Computed values

polar-face SiO₂/4H-SiC structure with one Si atom near the interface replaced by P, C-coordinated site (CN = 4) in 4H-SiC, d = 1.4 Å from interface 2, (0001̄) C face in contact with SiO₂ | HSE06 (remark: one site in one model; shallow levels aren't counted) | stable charge state q for all Fermi levels in the 4H-SiC gap 1 e